Hf–O bond cleavage in Hf(OH)₃-OHf(OH)₃ (HfO₂ cluster model) by HF₂⁻ and NH₄⁺ in aqueous solution, 3 further explicit waters, etchant at 1 mol/L, its parts already together, a path on which the metal first binds the new group
functional: LC-ωPBE-D3(BJ)/SMD//B3LYP-D4
remark: this method missed its lab check; includes the metal's uptake of water; the metal may hold too few waters; forms with a further bridge, which can be much lower, were left out
Gibbs energy of the first intermediate relative to the separated reactants (with the bond whole and a new group other than water on the metal, 25 °C): -166.4 kJ/mol
Gibbs energy of the second transition state relative to the separated reactants (Hf-F forms, 25 °C): -120.5 kJ/mol
Gibbs energy of the second intermediate relative to the separated reactants (with the bond whole and a new group other than water on the metal, 25 °C): -177.9 kJ/mol
Gibbs energy of the third transition state relative to the separated reactants (Hf-O breaks, 25 °C): -125.8 kJ/mol
Gibbs energy of the product complex relative to the separated reactants (25 °C): -162.5 kJ/mol

H₂O₂-mediated Ta–O bond scission in the Ta₂O₅ model cluster TaO(OH)₂-OTaO(OH)₂ in water without cleavage of the etchant's O–O bond, 3 further explicit waters, etchant at 1 mol/L, a path on which the metal first binds the new group
functional: ωB97M-V/C-PCM//B3LYP-D4
remark: this method missed its lab check; includes the metal's uptake of water; the metal may hold too few waters; forms with a further bridge, which can be much lower, were left out
Gibbs energy of the first intermediate relative to the separated reactants (with the bond whole and a new group other than water on the metal, 25 °C): -144.1 kJ/mol
Gibbs energy of the second intermediate relative to the separated reactants (with the bond whole and a new group other than water on the metal, 25 °C): -144.1 kJ/mol
Gibbs energy of the third transition state relative to the separated reactants (2 H transfers, 25 °C): -77.0 kJ/mol